Simulation summary

Within r²SCAN+U, CuNiP2O7 [C2] is found to have a ΔE_f of -2.0 eV/atom. Within DFT (r2SCAN), AsPt₈ [No. 139] is found to have a ΔE_f of 0.0 eV/atom. Within DFT (r2SCAN), Co₂Nb₂TaZr [No. 42] is found to have a ΔE_f of -0.1 eV/atom. C₂₂H₁₈F₄I₂N₂S₂ [No. 2] was studied in r²SCAN+rVV10, where its ΔE_f equals -0.2 eV/atom. Br₄LiTh [No. 10] was studied in r²SCAN+rVV10, where its ΔE_f equals -1.8 eV/atom. Within r²SCAN+U+rVV10, O₁₆P₄V₃ [No. 15] is found to have a ΔE_f of -2.3 eV/atom. AgInY₄ [No. 123] was studied in DFT (r2SCAN), where its ΔE_f equals -0.3 eV/atom. Am₆O₁₂Y [No. 148] was studied in DFT (r2SCAN), where its ΔE_f equals -3.3 eV/atom. Within DFT (r2SCAN), Au₇Ga₂Zn₂ [No. 44] is found to have a ΔE_f of -0.1 eV/atom. In₃Pt₁₂Rh [No. 123] was studied in DFT (r2SCAN), where its ΔE_f equals -0.3 eV/atom. Within DFT (r2SCAN), LiNiScSi [No. 216] is found to have a ΔE_f of -0.7 eV/atom. Mn₁₂NRh₄ [No. 10] was studied in DFT (r2SCAN), where its ΔE_f equals -0.4 eV/atom. O₇Pr₃Ta [No. 63] was studied in DFT (r2SCAN), where its ΔE_f equals -3.5 eV/atom. Within r²SCAN+rVV10, CsPbGaSe3 [Cmcm] is found to have a ΔE_f of -0.9 eV/atom. Ca₃GaNa₃Sb₄ [No. 186] was studied in r²SCAN+rVV10, where its ΔE_f equals -0.8 eV/atom. Mg₂SnSr [No. 129] was studied in DFT (r2SCAN), where its ΔE_f equals -0.4 eV/atom. Within r²SCAN+U+rVV10, Br₂Cl₂K₂Mn [No. 71] is found to have a ΔE_f of -1.8 eV/atom. Within DFT (r2SCAN), FeMn₃ [No. 139] is found to have a ΔE_f of 0.1 eV/atom. Within DFT (r2SCAN), Pt₄Tm₅ [No. 62] is found to have a ΔE_f of -1.3 eV/atom. Within DFT (r2SCAN), ordered Mg₀.₅Cd₀.₅S [No. 156] is found to have a ΔE_f of -1.2 eV/atom. HfNTi₃ [No. 31] was studied in DFT (r2SCAN), where its ΔE_f equals -0.8 eV/atom. BaCaN₂Rh₂ [No. 115] was studied in DFT (r2SCAN), where its ΔE_f equals -0.7 eV/atom. lithium holmium tetraphosphate [No. 15] was studied in DFT (r2SCAN), where its ΔE_f equals -2.7 eV/atom. SnH₅C₂PO₃ [No. 9] was studied in r²SCAN+rVV10, where its ΔE_f equals -0.9 eV/atom. HfIrPt₂ [No. 123] was studied in DFT (r2SCAN), where its ΔE_f equals -1.0 eV/atom. Rb2MnS3 [Cmce] was studied in r²SCAN+rVV10, where its ΔE_f equals -1.1 eV/atom. Within r²SCAN+rVV10, KRbTe [No. 62] is found to have a ΔE_f of -1.2 eV/atom. Within DFT (r2SCAN), ScMgPd2 [P4/mmm] is found to have a ΔE_f of -0.8 eV/atom. Within DFT (r2SCAN), Al₃Hf₃NiSi₂ [No. 189] is found to have a ΔE_f of -0.7 eV/atom. Ni₂RhSr₂ [No. 71] was studied in DFT (r2SCAN), where its ΔE_f equals -0.1 eV/atom. Within r²SCAN+U, yttrium orthoferrite [No. 12] is found to have a ΔE_f of -2.7 eV/atom. Ag₂BaEuP₂ [No. 164] was studied in DFT (r2SCAN), where its ΔE_f equals -0.9 eV/atom.